{"formula": "Fe2B", "sg": "I4/mcm", "case": "S substituting for B, 1 in 8", "xc": "DFT (PBEsol)", "a-axis length [Å]": 5.013, "lattice parameter c [Å]": 4.231, "mean distance between the dopant and its 10 nearest neighbours [Å]": 2.211, "relative variation of the volume per atom [%]": 3.043}
{"formula": "ordered RuGe₀.₇₅Si₀.₂₅", "sg": "R3", "case": "Al on the Si site, substitution level 1/4", "xc": "r2SCAN meta-GGA", "a-axis length [Å]": 6.839, "lattice parameter c [Å]": 8.316, "mean distance between the dopant and its 4 nearest neighbours [Å]": 2.511, "relative variation of the volume per atom [%]": 0.197}
{"formula": "zirconium titanium nitride ZrTiN", "sg": "Pmn2₁", "xc": "DFT-LDA", "a-axis length [Å]": 3.124, "unit cell dimension b [Å]": 5.125, "lattice parameter c [Å]": 5.102}
{"formula": "scandium indium gallium nitride Sc₃InGa₂N₆", "sg": "Cm", "case": "Si on the In site, substitution level 1/4", "xc": "DFT (PBEsol)", "a-axis length [Å]": 16.05, "unit cell dimension b [Å]": 3.130, "lattice parameter c [Å]": 5.389, "mean distance between the dopant and its 6 nearest neighbours [Å]": 2.006, "relative variation of the volume per atom [%]": -1.638}
{"formula": "ordered RuCl₁.₅Br₁.₅", "sg": "Amm2", "case": "S on the Br site (site 1 of 2), doped with 16.7% sulfur", "xc": "rVV10", "a-axis length [Å]": 5.806, "unit cell dimension b [Å]": 10.71, "lattice parameter c [Å]": 6.219, "mean distance between the dopant and its 2 nearest neighbours [Å]": 2.225, "relative variation of the volume per atom [%]": -1.821}
{"formula": "cesium tin sulfide Cs₄SnS₄", "sg": "P4̄3m", "case": "N on the S site, substitution level 1/16", "xc": "DFT (PBE)", "a-axis length [Å]": 7.190, "average nearest-neighbor distance at the doped site [Å]": 2.069, "relative variation of the volume per atom [%]": 2.325}
{"formula": "fcc copper", "case": "substitutional Ni atom, substitution level 1/27", "xc": "DFT (PBEsol)", "a-axis length [Å]": 3.563, "mean distance between the dopant and its 12 nearest neighbours [Å]": 2.511, "relative variation of the volume per atom [%]": -0.412}
{"formula": "NaLaO2", "sg": "I41/amd", "xc": "DFT (PBE)", "a-axis length [Å]": 4.817, "lattice parameter c [Å]": 11.54, "expt.": "a = 4.8, c = 11.29 Å (α-LiFeO2 type)"}
{"formula": "BaSrCuO₂Br", "sg": "R3m", "xc": "DFT-LDA", "a-axis length [Å]": 4.100, "lattice parameter c [Å]": 28.35, "calculated density [g/cc]": 4.832, "average nearest-neighbor distance [Å]": 2.242, "minimum distance between any two atoms [Å]": 1.772}
{"formula": "In₅AlP₄As₂", "sg": "Cm", "case": "Pb on the In site (site 5 of 5), substitution level 1/15", "xc": "DFT (PBE)", "a-axis length [Å]": 15.67, "unit cell dimension b [Å]": 4.226, "lattice parameter c [Å]": 10.07, "mean distance between the dopant and its 4 nearest neighbours [Å]": 2.746, "relative variation of the volume per atom [%]": 1.503}
{"formula": "lithium scandium sulfide LiScS₂", "sg": "R3̄m", "case": "P on the S site, substitution level 1/14", "xc": "DFT (PBE)", "a-axis length [Å]": 3.702, "lattice parameter c [Å]": 18.22, "mean distance between the dopant and its 6 nearest neighbours [Å]": 2.621, "relative variation of the volume per atom [%]": 0.139}
{"formula": "rock salt strontium sulfide", "sg": "Fm3̄m", "xc": "DFT (PBEsol)", "a-axis length [Å]": 5.977, "expt.": "a = 6.02 Å (cubic)"}